compound	case	method	remark	result
*CHCHCCH + *O → *CHCCHC + *OH on Ru(10-11)	-	harmonic transition-state theory on RPBE//rev-vdW-DF2	-	base-10 logarithm of the per-site forward rate constant in s⁻¹ at 200 °C and unit coverages -0.7; base-10 logarithm of the per-site forward rate constant in s⁻¹ at 300 °C and unit coverages 1.8; base-10 logarithm of the per-site forward rate constant in s⁻¹ at 400 °C and unit coverages 3.5; log10 of the reverse rate constant in s⁻¹ at 300 °C, per site at unit coverages 3.9
the reaction Ti(HBr)NBr3* → TiNBr3* + HBr* on N/Ti-terminated TiN(100)	-	harmonic transition-state theory on r2SCAN+rVV10//rev-vdW-DF2	the same calculation in rev-vdW-DF2 missed its lab check on barriers; freeing the products takes more than this barrier; only an estimate, as no saddle converged; a reactant or product has no intact minimum	base-10 logarithm of the forward reaction rate constant in s⁻¹ at 200 °C 10.1; base-10 logarithm of the forward reaction rate constant in s⁻¹ at 300 °C 10.5; base-10 logarithm of the forward reaction rate constant in s⁻¹ at 400 °C 10.7
*Co(CH2CHCH2) + *O → *Co(CH2CHCH) + *OH on Co(0001)	-	harmonic transition-state theory on optB88-vdW//rev-vdW-DF2	the same calculation in rev-vdW-DF2 missed its lab check on barriers	base-10 logarithm of the per-site forward rate constant in s⁻¹ at 200 °C and unit coverages 1.3; base-10 logarithm of the per-site forward rate constant in s⁻¹ at 300 °C and unit coverages 3.4; base-10 logarithm of the per-site forward rate constant in s⁻¹ at 400 °C and unit coverages 4.9; log10 of the reverse rate constant in s⁻¹ at 300 °C, per site at unit coverages 5.7
CH2CH(O)CHCH(ads) → CH2CHO(ads) + C2H2(ads) on Mo(110)	-	harmonic transition-state theory on RPBE//rev-vdW-DF2	the barrier may be too low, as DFT didn't follow the whole path	base-10 logarithm of the forward reaction rate constant in s⁻¹ at 200 °C 9.9; base-10 logarithm of the forward reaction rate constant in s⁻¹ at 300 °C 10.4; base-10 logarithm of the forward reaction rate constant in s⁻¹ at 400 °C 10.9; log10 of the reverse rate constant in s⁻¹ at 300 °C, per site at unit coverages -0.6
reaction Rh(MeCp)* → Rh* + (MeCp)* on Rh(211)	-	harmonic transition-state theory on rev-vdW-DF2	this method missed its lab check on barriers	base-10 logarithm of the forward reaction rate constant in s⁻¹ at 200 °C 7.5; base-10 logarithm of the forward reaction rate constant in s⁻¹ at 300 °C 8.3; base-10 logarithm of the forward reaction rate constant in s⁻¹ at 400 °C 8.9; log10 of the reverse rate constant in s⁻¹ at 300 °C, per site at unit coverages 9.2
elementary step NH3(ads) + I(ads) → NH2(ads) + HI(ads) on the Al-terminated (110) surface of Al3Ta	-	harmonic transition-state theory on r2SCAN+rVV10//rev-vdW-DF2	the same calculation in rev-vdW-DF2 missed its lab check on barriers; a lower minimum lies just before the saddle	base-10 logarithm of the per-site forward rate constant in s⁻¹ at 200 °C and unit coverages -2.7; base-10 logarithm of the per-site forward rate constant in s⁻¹ at 300 °C and unit coverages -0.2; base-10 logarithm of the per-site forward rate constant in s⁻¹ at 400 °C and unit coverages 1.6
the reaction MoF6* → MoF5* + F* on Si-terminated tetragonal MoSi2(112)	-	harmonic transition-state theory on RPBE//rev-vdW-DF2	the saddle is mainly another motion than the bond's breaking	base-10 logarithm of the forward reaction rate constant in s⁻¹ at 200 °C 8.5; base-10 logarithm of the forward reaction rate constant in s⁻¹ at 300 °C 9.2; base-10 logarithm of the forward reaction rate constant in s⁻¹ at 400 °C 9.7; log10 of the reverse rate constant in s⁻¹ at 300 °C, per site at unit coverages 2.5; log10 of the reaction probability per incident gas molecule at 300 °C 0.0
dissociation of adsorbed CH2C(CH)NCH into CHC(CH)NCH* and H* on Si-terminated CoSi2(111)	-	harmonic transition-state theory on RPBE//rev-vdW-DF2	-	base-10 logarithm of the forward reaction rate constant in s⁻¹ at 200 °C 4.4; base-10 logarithm of the forward reaction rate constant in s⁻¹ at 300 °C 6.0; base-10 logarithm of the forward reaction rate constant in s⁻¹ at 400 °C 7.1; log10 of the reverse rate constant in s⁻¹ at 300 °C, per site at unit coverages 8.5
dissociation of adsorbed PF3 into PF2* and F* on Si-terminated Mo3Si(110)	-	harmonic transition-state theory on r2SCAN+rVV10//rev-vdW-DF2	the same calculation in rev-vdW-DF2 missed its lab check on barriers	base-10 logarithm of the forward reaction rate constant in s⁻¹ at 200 °C 2.5; base-10 logarithm of the forward reaction rate constant in s⁻¹ at 300 °C 4.3; base-10 logarithm of the forward reaction rate constant in s⁻¹ at 400 °C 5.5; log10 of the reverse rate constant in s⁻¹ at 300 °C, per site at unit coverages 4.0; log10 of the reaction probability per incident gas molecule at 300 °C 0.0
the reaction CH3NH* → CH3N* + H* on Co/Si-terminated CoSi(100)	-	harmonic transition-state theory on RPBE//rev-vdW-DF2	-	base-10 logarithm of the forward reaction rate constant in s⁻¹ at 200 °C -1.3; base-10 logarithm of the forward reaction rate constant in s⁻¹ at 300 °C 1.2; base-10 logarithm of the forward reaction rate constant in s⁻¹ at 400 °C 3.0; log10 of the reverse rate constant in s⁻¹ at 300 °C, per site at unit coverages 5.4
the reaction Ta(HF)(NH)* → Ta(NH)* + HF* on N-terminated ε-TaN(10-11)	-	harmonic transition-state theory on rev-vdW-DF2	this method missed its lab check on barriers; the barrier may be far too high, as the path may not begin at the reactant's lowest pose; only an estimate, as no saddle converged; a reactant or product has no intact minimum; further bonds break past the saddle	base-10 logarithm of the forward reaction rate constant in s⁻¹ at 200 °C 7.6; base-10 logarithm of the forward reaction rate constant in s⁻¹ at 300 °C 8.7; base-10 logarithm of the forward reaction rate constant in s⁻¹ at 400 °C 9.4
*CH2CO → *CH2C + *O over Ir(111)	-	harmonic transition-state theory on RPBE//rev-vdW-DF2	-	base-10 logarithm of the forward reaction rate constant in s⁻¹ at 200 °C -1.5; base-10 logarithm of the forward reaction rate constant in s⁻¹ at 300 °C 1.1; base-10 logarithm of the forward reaction rate constant in s⁻¹ at 400 °C 2.8; log10 of the reverse rate constant in s⁻¹ at 300 °C, per site at unit coverages -0.4; log10 of the reaction probability per incident gas molecule at 300 °C -10.2
the reaction cyclo[C(CH2CH3)(SiI2)CHCHCHCH]* → cyclo[C(CH2CH3)(SiI)CHCHCHCH]* + I* on Si-terminated IrSi(011) (axes b < a < c)	-	harmonic transition-state theory on rev-vdW-DF2	this method missed its lab check on barriers	base-10 logarithm of the forward reaction rate constant in s⁻¹ at 200 °C 11.0; base-10 logarithm of the forward reaction rate constant in s⁻¹ at 300 °C 11.2; base-10 logarithm of the forward reaction rate constant in s⁻¹ at 400 °C 11.4; log10 of the reverse rate constant in s⁻¹ at 300 °C, per site at unit coverages 10.1
H atom transfer from adsorbed HCO to the Al-terminated θ-CuAl2(001) surface, leaving CO*	-	harmonic transition-state theory on optB88-vdW//rev-vdW-DF2	the same calculation in rev-vdW-DF2 missed its lab check on barriers	base-10 logarithm of the forward reaction rate constant in s⁻¹ at 200 °C -1.8; base-10 logarithm of the forward reaction rate constant in s⁻¹ at 300 °C 1.0; base-10 logarithm of the forward reaction rate constant in s⁻¹ at 400 °C 3.1; log10 of the reverse rate constant in s⁻¹ at 300 °C, per site at unit coverages 10.4
ligand dissociation Al(CH2CHCH2)(N(CH3)2)* → Al(CH2CHCH2)* + N(CH3)2* on the Al/Ni-terminated (110) facet of NiAl	-	harmonic transition-state theory on optB88-vdW//rev-vdW-DF2	the same calculation in rev-vdW-DF2 missed its lab check on barriers; the saddle has no imaginary mode on a rigid slab	base-10 logarithm of the forward reaction rate constant in s⁻¹ at 200 °C 3.4; base-10 logarithm of the forward reaction rate constant in s⁻¹ at 300 °C 5.2; base-10 logarithm of the forward reaction rate constant in s⁻¹ at 400 °C 6.5; log10 of the reverse rate constant in s⁻¹ at 300 °C, per site at unit coverages 11.7
*MoO(NH)(OH)Cl2 → *MoO(NH)Cl2 + *OH on β-Mo2N(001) (Mo/N-terminated)	-	harmonic transition-state theory on RPBE//rev-vdW-DF2	-	base-10 logarithm of the forward reaction rate constant in s⁻¹ at 200 °C 7.5; base-10 logarithm of the forward reaction rate constant in s⁻¹ at 300 °C 8.5; base-10 logarithm of the forward reaction rate constant in s⁻¹ at 400 °C 9.1; log10 of the reverse rate constant in s⁻¹ at 300 °C, per site at unit coverages 7.2
bond-breaking step that turns adsorbed CH3O into adsorbed HCHO plus hydrogen adatom on Al/Co-terminated CoAl(110)	-	harmonic transition-state theory on optB88-vdW//rev-vdW-DF2	the same calculation in rev-vdW-DF2 missed its lab check on barriers	base-10 logarithm of the forward reaction rate constant in s⁻¹ at 200 °C 4.7; base-10 logarithm of the forward reaction rate constant in s⁻¹ at 300 °C 6.1; base-10 logarithm of the forward reaction rate constant in s⁻¹ at 400 °C 7.1; log10 of the reverse rate constant in s⁻¹ at 300 °C, per site at unit coverages 5.2
loss of the cyclic CCHCHCHCH ligand from adsorbed W(cyclo-CCHCHCHCH) to the W(110) surface, leaving W*	-	harmonic transition-state theory on r2SCAN+rVV10//rev-vdW-DF2	the same calculation in rev-vdW-DF2 missed its lab check on barriers; no saddle, and the path may rise further	base-10 logarithm of the forward reaction rate constant in s⁻¹ at 200 °C 7.8; base-10 logarithm of the forward reaction rate constant in s⁻¹ at 300 °C 8.5; base-10 logarithm of the forward reaction rate constant in s⁻¹ at 400 °C 9.1; log10 of the reverse rate constant in s⁻¹ at 300 °C, per site at unit coverages 8.3
dissociation of adsorbed Ti(CH3)Cl into adsorbed TiCl and CH3 on the Si-terminated C54 TiSi2(111) surface	-	harmonic transition-state theory on optB88-vdW//rev-vdW-DF2	the same calculation in rev-vdW-DF2 missed its lab check on barriers	base-10 logarithm of the forward reaction rate constant in s⁻¹ at 200 °C 11.8; base-10 logarithm of the forward reaction rate constant in s⁻¹ at 300 °C 11.9; base-10 logarithm of the forward reaction rate constant in s⁻¹ at 400 °C 12.1; log10 of the reverse rate constant in s⁻¹ at 300 °C, per site at unit coverages 8.9
reaction cyclo[CH2CH2CH2CHCH2CH2CHCH]* → cod* + H* on Al/Ir-terminated IrAl(110)	cod: 1,5-cyclooctadiene	harmonic transition-state theory on r2SCAN+rVV10//rev-vdW-DF2	the same calculation in rev-vdW-DF2 missed its lab check on barriers; the barrier may be too low, as DFT didn't follow the whole path	base-10 logarithm of the forward reaction rate constant in s⁻¹ at 200 °C 8.5; base-10 logarithm of the forward reaction rate constant in s⁻¹ at 300 °C 9.3; base-10 logarithm of the forward reaction rate constant in s⁻¹ at 400 °C 9.9; log10 of the reverse rate constant in s⁻¹ at 300 °C, per site at unit coverages 1.3
bond-breaking step that turns adsorbed SiCl2CH3 into adsorbed SiClCH3 plus chlorine adatom on Ni/Si-terminated NiSi(111)	-	harmonic transition-state theory on RPBE//rev-vdW-DF2	-	base-10 logarithm of the forward reaction rate constant in s⁻¹ at 200 °C 8.7; base-10 logarithm of the forward reaction rate constant in s⁻¹ at 300 °C 9.4; base-10 logarithm of the forward reaction rate constant in s⁻¹ at 400 °C 9.9; log10 of the reverse rate constant in s⁻¹ at 300 °C, per site at unit coverages 5.0
Zn(C2H5)* + H* → Zn* + C2H6* on the Ni(111) surface	-	harmonic transition-state theory on RPBE//rev-vdW-DF2	-	base-10 logarithm of the per-site forward rate constant in s⁻¹ at 200 °C and unit coverages -3.7; base-10 logarithm of the per-site forward rate constant in s⁻¹ at 300 °C and unit coverages -0.8; base-10 logarithm of the per-site forward rate constant in s⁻¹ at 400 °C and unit coverages 1.3; log10 of the reverse rate constant in s⁻¹ at 300 °C, per site at unit coverages -1.0
the reaction AlH3* + CuI* → AlH3I* + Cu* on Cu(111)	-	harmonic transition-state theory on rev-vdW-DF2	this method missed its lab check on barriers; close to its periodic image, so may depend on the cell's size; the barrier may be too low, as DFT didn't follow the whole path; a lower minimum lies just before the saddle; no saddle was found on the path	base-10 logarithm of the per-site forward rate constant in s⁻¹ at 200 °C and unit coverages 10.0; base-10 logarithm of the per-site forward rate constant in s⁻¹ at 300 °C and unit coverages 10.6; base-10 logarithm of the per-site forward rate constant in s⁻¹ at 400 °C and unit coverages 11.1
Al(CH3)I2* → AlI2* + CH3* on Al/Sc-terminated Al3Sc(111)	-	harmonic transition-state theory on rev-vdW-DF2	this method missed its lab check on barriers	base-10 logarithm of the forward reaction rate constant in s⁻¹ at 200 °C 1.8; base-10 logarithm of the forward reaction rate constant in s⁻¹ at 300 °C 3.6; base-10 logarithm of the forward reaction rate constant in s⁻¹ at 400 °C 4.8; log10 of the reverse rate constant in s⁻¹ at 300 °C, per site at unit coverages 7.8; log10 of the reaction probability per incident gas molecule at 300 °C 0.0